Computed values

[r2SCAN] Zr2TiNi2Pd2As4 (Pm): DOS(E_F) = 0.12 per eV per atom
[r2SCAN] CaPt3In2 (P6/mmm): DOS(E_F) = 0.29 per eV per atom
[r2SCAN] rhenium monosilicide (P2_13): DOS(E_F) = 0.62 per eV per atom
[r2SCAN+rVV10] MgPt3O8 (R-3m): DOS(E_F) = 0.11 per eV per atom
[r2SCAN+rVV10] Sr2LaTe3 (P-3m1): DOS(E_F) = 0.32 per eV per atom
[r2SCAN] Sr3In2Ga9 (Immm): DOS(E_F) = 0.34 per eV per atom
[r2SCAN+U] BaInCr2O8 (P-3): DOS(E_F) = 0.42 per eV per atom
[r2SCAN] La2NiPt (Amm2): DOS(E_F) = 0.76 per eV per atom